DFT results

MgTi2O4 (P21) / r2SCAN+U / electron band mass: 3.70 m_e
TaAl3Sr3Si2O14 (P321) / DFT-r2SCAN / electron band mass: 3.30 m_e
URbO3Br (P21/m) / DFT-r2SCAN / electron band mass: 22.00 m_e
Ca2OClF (C2/m) / DFT-r2SCAN / electron band mass: 0.54 m_e
ErHBr2 (R3m) / r2SCAN+rVV10 / electron band mass: 1.00 m_e
SrVHO2 (P4/mmm) / DFT-r2SCAN / electron band mass: 0.77 m_e
CsCdAsSe3 (P21/c) / r2SCAN+rVV10 / electron band mass: 2.10 m_e
HfMn2Ba3O9 (P63/mmc) / r2SCAN+U / electron band mass: 38.00 m_e
Pb2HF10P (P-1) / r2SCAN+rVV10 / electron band mass: 1.30 m_e
KTa3O12Te2 (Pbcm) / DFT-r2SCAN / electron band mass: 1.60 m_e
HgSH (P21/c) / r2SCAN+rVV10 / electron band mass: 0.51 m_e
PtCs2Cl3F (Amm2) / r2SCAN+rVV10 / electron band mass: 1.20 m_e
BiSeO3Cl (Pnma) / DFT-r2SCAN / electron band mass: 1.10 m_e
CdKRb2Cl5 (Immm) / r2SCAN+rVV10 / electron band mass: 0.50 m_e
FeRaF6 (C2/m) / r2SCAN+U / electron band mass: 2.90 m_e
CeV2O9I (Pbcm) / DFT-r2SCAN / electron band mass: 22.00 m_e
PtZn3Nd4Ba4O15 (P63mc) / DFT-r2SCAN / electron band mass: 5.80 m_e
BiCa3P (P21/m) / r2SCAN+rVV10 / electron band mass: 0.23 m_e
CoLa7Br12 (R-3) / r2SCAN+rVV10 / electron band mass: 5.30 m_e
TiMnBa2O6 (Fm-3m) / r2SCAN+U / electron band mass: 1.10 m_e
C12H22Br2 (C2/c) / r2SCAN+rVV10 / electron band mass: 0.76 m_e
MgNaKTe2 (I-4m2) / r2SCAN+rVV10 / electron band mass: 0.24 m_e
C10H10F6N2Ti (Ibam) / r2SCAN+rVV10 / electron band mass: 8.20 m_e
C10H21NO7 (P21) / r2SCAN+rVV10 / electron band mass: 6.60 m_e
MnNaP2O7 (P21) / r2SCAN+U / electron band mass: 14.00 m_e
OsNd2LiO6 (P21/c) / DFT-r2SCAN / electron band mass: 3.40 m_e
ZrNa2GeO5 (P21/c) / DFT-r2SCAN / electron band mass: 0.52 m_e
SnCs4S4 (P42/nmc) / r2SCAN+rVV10 / electron band mass: 0.55 m_e
Sr2TeSe (P4/mmm) / r2SCAN+rVV10 / electron band mass: 0.37 m_e
KNiAsO4 (R-3) / r2SCAN+U / electron band mass: 0.47 m_e
tetragonal perovskite potassium chromium trifluoride / r2SCAN+U / electron band mass: 3.10 m_e
KLaTiS4 (P21/m) / r2SCAN+rVV10 / electron band mass: 2.30 m_e